DFT results

Mg3Rh8Tl4Sn3 (P4/mmm); r2SCAN; minimum plasma frequency over all directions 3.55 eV; largest plasma energy ħω_p along any direction 3.89 eV; root-mean-square band velocity at E_F 5.54 10⁵ m/s; resistivity–mean free path product 22.4 10⁻¹⁶ Ω m²; ρ_0λ along the optimal transport axis 21.4 10⁻¹⁶ Ω m²; ρ_0λ along the worst transport axis 22.9 10⁻¹⁶ Ω m²